DFT results

h-BN-like ZnO with 25% Ca substitution on the cation sublattice, layers constrained to be planar, stress-free, one quasi-random Zn36Ca12O48 cell
functional: r2SCAN+rVV10
ECN(Zn): 4.2
mean interatomic distance from Zn to its bonded neighbors: 2.035 Å
ECN(Ca): 4.9
mean interatomic distance from Ca to its bonded neighbors: 2.239 Å
ECN(O): 4.2
mean interatomic distance from O to its bonded neighbors: 2.075 Å

NH3* → NH2* + H* on Ir(111) precovered with 13.6 F/nm², 1.03 nm² cell
functional: RPBE//rev-vdW-DF2
remark: not checked against measurements
reaction energy for separately adsorbed reactants and products: 1.53 eV

polar orthorhombic (Pca21) ZrO2 with Sr on 3.12% of the cation sites and compensating vacancies on 1.56% of the O sites, (001) film at 0% biaxial strain, one quasi-random Zr31SrO63 cell
functional: PBEsol
remark: not checked against measurements
a lattice parameter: 5.267 Å
unit-cell parameter b: 5.056 Å
lattice parameter c: 5.094 Å

gaseous Hf(OiPr)4, name: tetraisopropoxohafnium
functional: ωB97X-D3(BJ)
Hf–O distance (center to ligand): 1.939 Å
smallest oxygen–hafnium–oxygen angle: 109 °
max. bond angle O-Hf-O: 110 °

(10-14) MgCl2 surface, top Mg atom (originally bonded to 5 Cl) carrying 2 CF3COO (the surface has 2 Cl fewer), 1.56 nm² cell
functional: r2SCAN+rVV10
Bader charge q of the magnesium atom: 1.76 e
total ligand charge from Bader analysis: -1.84 e
outward displacement of the Mg atom: 0.07 Å
shortest Mg–surface bond length: 2.37 Å
residual coordination number of the Mg atom to the surface: 3

Mg-Ti co-doped wurtzite GaN with 25% Mg and 25% Ti on the cation sites, stress-free, one quasi-random Ga24Mg12Ti12N48 cell
functional: r2SCAN+rVV10
remark: the same calculation in HSE06 missed its lab check
calculated energy band gap (counting any defect levels): 1.78 eV

full-Heusler Ni2HfSn [Fm-3m]
functional: RPBE
unit-cell parameter a: 6.339 Å
lab value: a = 6.237 Å (AlCu2Mn type, powder)

hydroxylated alpha-Al2O3 (0001) surface with 15.3 bridging OH groups per square nanometre, reaction Ru(dmbd)(CO)3 → Ru(dmbd)(CO)2* + CO (neutral ligand's displacement; dmbd = 2,3-dimethylbutadiene), 1.37 nm² cell
functional: rev-vdW-DF2//r2SCAN+rVV10
remark: not checked against measurements
energy barrier measured from the adsorbed state: 1.73 eV
ΔE‡ measured from the infinitely separated reactants: 1.19 eV
Ea,rev (from adsorbed products): 0.70 eV
energetic span of the reaction path, desorption included (largest rise from any state to a later one): 1.73 eV

m-phase HfO2(010) film between TiN(001) contacts with 3.7 added oxygen atoms per square nanometer, Ti atom (bonded to 5 N at 2.00 to 2.12 Å and 1 O at 2.18 Å; bonded to the added O; 2.1 Å into the electrode from the electrode's outer plane) at O on N's site (4.2 Å into the electrode from the electrode's outer plane) in a stack
functional: PBEsol ΔSCF on r2SCAN geometries
remark: atoms' shifts narrowly missed their lab check; one small model of the interface
XPS binding energy of Ti 2p3/2 with respect to the Fermi level, calibrated to a single experimental line: 455.53 eV
Ti 2p binding energy shift with respect to the average peak position within the electrode without the defect: 0.10 eV
Ti 2p core-level shift in the initial-state approximation, relative to the average for atoms inside the electrode in the absence of the defect: 0.19 eV
screening contribution to the Ti 2p binding-energy shift, referenced to the average inside the electrode of the defect-free stack: -0.09 eV

intermediate species in the vapor-phase ligand exchange of ZnCl2 with Al(C2H5)3 producing Zn(C2H5)Cl and Al(C2H5)2Cl, singlet, with both the old and the new bonds
functional: ωB97X-D3(BJ)
aluminum–chlorine distance for the bond that the reaction forms: 2.29 Å
Mayer bond order of the new Al–Cl bond made by the reaction: 0.57

clean Ru(0001), inhibitor layer of methanesulfonic acid (bound by MeSO3H → CH3SO3* + ½ H2), 1.57 nm² cell
functional: RPBE//r2SCAN+rVV10
remark: r2SCAN+rVV10 missed its lab check on layers' densities and losses
mean reaction energy of the molecules added between 3.8 and 4.4 per nm²: -0.14 eV
mean reaction energy of the molecules added between 4.4 and 5.1 per nm²: 0.78 eV
mean reaction energy of the molecules added between 5.1 and 5.7 per nm²: 1.01 eV
mean reaction energy of the molecules added between 5.7 and 6.3 per nm²: 3.09 eV

gas-phase dissociative electron attachment e⁻ + ZrMeF3 → ZrF3⁻ + CH3
functional: PBE0-D3(BJ)//ωB97X-D3(BJ)
remark: not checked against measurements
thermochemical reaction threshold ΔE(0 K): 2.19 eV